Calculated properties

Crystal  Symmetry  Case  Method  Remark  Result
zirconium mononitride(10-10) slab  No. 194  5.5-Å-thick slab  revPBE  doubtful: it includes the strain energy of another functional's geometry  E<sub>surf</sub> 1.45 J/m2
C1 Si3(11-20) slab  No. 160  9.9-Å-thick slab  DFT-PBEsol  -  E<sub>surf</sub> 0.98 J/m2
Al2 In1 O6 Sc1  No. 146  Y<sub>Sc</sub> defect, 1/4 substitution  DFT-r2SCAN  doubtful: it includes the strain energy of another functional's geometry  substitutional energy 0.02 eV
ordered SnS<sub>1.5</sub>Se<sub>0.5</sub>  No. 6  two-dimensional structure, 2 monolayers  PBE+D3  doubtful  IP 6.43 eV
Nb1 O6 Ru1 Sr2(100) slab  No. 87  11.1-Å-thick slab  DFT-PBEsol  -  electronic density of states near the Fermi level (within about 0.2 eV) 0.323 states/eV per atom; near-E<sub>F</sub> spin polarization -82.91 %; maximum local spin moment 0.596 μ_B
Co2 Mo1 Ta1(110) slab  No. 47  4.3-Å-thick slab  DFT-PBEsol  -  E<sub>surf</sub> 2.66 J/m2
Pd1 Pt1 S2  No. 10  -  SCAN  doubtful: it includes the strain energy of another functional's geometry  heat of formation -0.54 eV per atom
tantalum diselenide  -  Bi<sub>Se</sub> defect in a sheet, 1/24 substitution  revPBE  doubtful: it includes the strain energy of another functional's geometry  substitutional energy 1.85 eV
GeSi5N8  Pm  neutral H interstitial, 28-atom cell  DFT-PBEsol  -  net spin magnetisation per cell 0.998 μ_B; maximum local spin moment 0.244 μ_B
C1 Ge1 Si2  No. 115  Ge<sub>Si</sub> (q = 0) defect, (001) biaxial strain ε = -1% (indexed on the ordered crystal's axes), 32 atoms per cell  DFT (LDA)  -  electronic density of states near the Fermi level (within about 0.4 eV) 0.141 states/eV per atom
gray As  R-3m  neutral H interstitial, 32-atom cell, from the pure elements  DFT (LDA)  doubtful: it includes the strain energy of another functional's geometry  formation energy 0.86 eV
Co1 Pd1 Si2(100) slab  No. 4  9.2-Å-thick slab  DFT-r2SCAN  -  electron work function 4.65 eV
WMo  Cmmm  (010) surface, 13.5 Å film  DFT-r2SCAN  -  electron work function 4.70 eV
CrSi2  P6422  (0001) surface, 12.6 Å film  DFT-HSE06  doubtful  IP 4.24 eV
hcp osmium  -  -  DFT-r2SCAN  -  electronic density of states near the Fermi level (within about 0.4 eV) 0.562 states/eV per atom
L12 Ag<sub>3</sub>In  -  -  DFT (LDA)  doubtful  electronic density of states near the Fermi level (within about 0.4 eV) 0.340 states/eV per atom